{"compound": "F adatom on the mixed Ni/Si-terminated NiSi(111) surface", "system": "axes b < a < c, the most weakly bound atom of an adsorbed layer of 10.4 F atoms/nm² (8 per cell), with the others left on the surface, most stable site", "method": "rev-vdW-DF2", "remark": "metastable, as a structure with a displaced host atom lies lower", "perpendicular height of fluorine measured from the outermost atoms of the clean surface [angstrom]": 1.47, "minimum F–Si interatomic distance [angstrom]": 1.64, "nearest-neighbor F–F distance between this atom and the rest of the layer [angstrom]": 2.71, "q_Bader(F) [e]": -0.81}
{"compound": "an interstitial O2 molecule in amorphous InGaZnO4", "system": "at a site beside a void where it rests at charge 0 as a triplet O2 molecule, with O bonded to In at 2.62 Å, and O bonded to no metal, Fermi level at the conduction band minimum, against O2 gas", "method": "r²SCAN", "remark": "a learned potential made the glass; not checked against measurements, and a related check on crystals missed; without dispersion; one site in one model; includes a lasting rearrangement of the glass", "charged-state formation energy (q = -2) [eV]": -0.73}
{"compound": "the gas-phase ligand exchange Ti(CH3)Cl3 + AlH3 → TiHCl3 + AlH2(CH3)", "method": "transition-state theory with Eckart tunneling on CCSD(T)//ωB97X-D3(BJ)", "remark": "not checked against measurements; a lower saddle may exist; overstated, as the saddle lies below the reactants; its basis overbinds saddles with such heavy atoms, so the barrier is probably too low", "base-10 logarithm of the limiting high-pressure rate constant k∞ in cm³ molecule⁻¹ s⁻¹ at 100 °C": -14.3, "base-10 logarithm of the limiting high-pressure rate constant k∞ in cm³ molecule⁻¹ s⁻¹ at 200 °C": -14.2, "base-10 logarithm of the limiting high-pressure rate constant k∞ in cm³ molecule⁻¹ s⁻¹ at 300 °C": -14.0, "base-10 logarithm of the limiting high-pressure rate constant k∞ in cm³ molecule⁻¹ s⁻¹ at 400 °C": -13.9}
{"compound": "Al(CH3)3 adsorbed on Si(100)-(2×1) with each dimer atom bonded to a single Br", "system": "molecular adsorption, coverage 0.85 nm⁻²", "method": "RPBE-D3//r2SCAN+rVV10", "remark": "not checked against measurements; at best metastable, as a reacted form is lower in r2SCAN+rVV10", "adsorption energy relative to half a TMA dimer in the gas phase [eV]": 0.03}